Calculated properties

| Compound | Space group | Case | Theory | Remark | Calculated electronic band gap [eV] | observed |
|---|---|---|---|---|---|---|
| Pb3SnTe4 | C2/m | - | DFT (PBEsol) | - | 0.39 | - |
| TiMo₇ | P4/mmm | -3% biaxial strain in the (001) plane, other dimensions held | HISS | - | 0.00 | - |
| Si₂Te₃S | C2 | - | TASK | - | 2.19 | - |
| rocksalt CaO | Fm3̄m | +1.6% uniaxial strain along [110], other dimensions held | TPSSh | - | 4.66 | unstrained CaO (rock-salt, Fm-3m): band gap 7.09 eV |
| Si₄GeSn₃ | Cm | -3% uniaxial strain along [100], other dimensions held | HSE06 hybrid DFT | doubtful: the step to a band edge, which was taken from another method's bands, may not hold here | 0.31 | - |
| PdAgN₂ | R3̄m | - | HSE06 hybrid DFT | - | 0.00 | - |
| Cd₄Hg₂STe₅ | P3m1 | -2% biaxial strain in the (0001) plane | HSE06 hybrid DFT | - | 0.33 | - |
| Cs₂Cd₂SSe₂ | C2/m | on the lattice of Rb2Cd2SSe2 | DFT (PBEsol) | - | 1.46 | - |
| CsKF₂ | R3̄m | on the lattice of RbKF2 | DFT-LDA | - | 5.76 | - |
| Hf₃TeSe | Cmcm | - | HSE06+D3(BJ) | - | 0.00 | - |
| Sr₄BaS₅ | I4/mmm | - | DFT-LDA | - | 2.16 | - |
| ScSbO4 | P21/c | - | HSE06 hybrid DFT | - | 4.09 | - |
| CuZnScSe₃ | Cm | - | HISS | - | 2.65 | - |
| MgCdSTe | P3m1 | - | r2SCAN meta-GGA | - | 1.15 | - |
| YAuO₂ | R3̄m | - | HSE06 hybrid DFT | - | 3.67 | - |
| Cu₂CdGeSe₂S₂ | P1 | - | r2SCANh | - | 1.19 | - |